First-principles data

[r2SCAN+SOC] monoclinic Ba2WO3F4 (Cc), substitutional H on the F site (site 3 of 4), 1/16 substitution (remark: doubtful: it includes the strain energy of another functional's geometry): ΔE_sub = 5.34 eV
[rVV10] rhombohedral LaHCl2 (R3m), ultrathin sheet, 1L nanosheet: ionisation energy = 7.71 eV
[PBEsol] orthorhombic copper(I) chromite (Cmcm), substitutional Cd on the Cu site, 1/8 substitution (remark: doubtful): total spin moment m_s of the cell = 0.035 μB, largest single-site spin moment (m_max) = 2.353 μB
[PET-OMAD-S (machine-learned potential)] tetragonal Ta3Pd7Au2 (I4/mmm), neutral vacant Ta site (next to 12 Pd), 24-atom simulation cell, with respect to the elemental phases: E_form = 3.12 eV